Formula & Symmetry & System & Functional & Remark & Result \\
\hline
Zn$_2$HfO$_4$ & #55 & (010) surface, 4.8-Å-thick slab & SevenNet-0 (machine-learned potential) & - & specific surface energy 0.38 J/m² \\
MgScIr$_2$Ga$_2$ & #164 & - & r²SCAN & - & lattice parameter along the a axis 4.343 angstrom; unit-cell parameter c 5.787 angstrom; crystallographic density D$_x$ 10.42 g/cc; mean nearest-neighbor separation 2.625 angstrom; shortest nearest-neighbor distance 2.531 angstrom \\
Mg$_4$VO$_5$ & #87 & (001) surface, 6.4-Å-thick slab & r2SCAN+D3(BJ)-ATM & not the ground state & specific surface energy 1.34 J/m² \\
K$_3$H$_2$F & #71 & - & BLYP & - & computed bandgap energy 3.86 eV \\
NiWP$_2$ & #194 & (10$\bar{1}$0) surface, 8.6-Å-thick slab & r²SCAN & - & mean nearest-neighbor separation 2.306 angstrom; slab thickness d between the centres of the outermost atoms 7.837 angstrom; shortest nearest-neighbor distance 2.196 angstrom \\
InGa$_6$As$_5$Sb$_2$ & #44 & neutral As-site vacancy (site 5 of 5), 28 atoms per supercell & r²SCAN & - & computed highest occupied to lowest unoccupied eigenvalue gap 0.000 eV \\
Ti$_2$MoC$_2$Si & #156 & neutral Si-site vacancy (12-fold site), pure-element reservoirs, 48-atom supercell & HSE06 & doubtful: it includes the strain energy of another functional's geometry & E$_{form}$ 2.03 eV \\
PdW$_{15}$ & #166 & dopants far apart & GFN1-xTB (tight binding) & doubtful: it includes the strain energy of another functional's geometry & pair association energy (negative favors association) 0.077 eV \\
Ga$_3$Al$_2$NP$_4$ & #8 & (010) surface, 3.7-Å-thick slab & PBEsol+D3(BJ) & - & electron affinity (EA) 3.46 eV \\
HfSn$_2$GeO$_8$ & #71 & - & SevenNet-0 (machine-learned potential) & - & mean atomic volume 12.0 A^3/atom \\
Ru$_2$Ir$_2$CuAl$_3$ & #166 & - & PBEsol & without LO-TO splitting & highest phonon wavenumber at q = 0 (without LO–TO splitting) 349 cm⁻¹ \\
HfNi2Si2 & P4/nmm & (100) surface, 5.5 Å film & vdW-DF2 & - & electron work function 4.85 eV \\
MnAl & Pm-3m & (110) surface, 14.4 Å film & PBEsol & - & specific surface energy 2.01 J/m² \\
Cu3Au-type MgPt$_3$ & - & (111) surface, 11.3-Å-thick slab & r2SCAN+D3(BJ)+SOC & - & electron work function 4.87 eV \\
rock-salt InSe & Fm-3m & (001) surface, 17.4 Å film & LDA & doubtful: it includes the strain energy of another functional's geometry & specific surface energy 0.41 J/m² \\
V3Ru & Cmcm & (001) surface, 10.4 Å film & LDA & doubtful: it includes the strain energy of another functional's geometry & specific surface energy 3.23 J/m² \\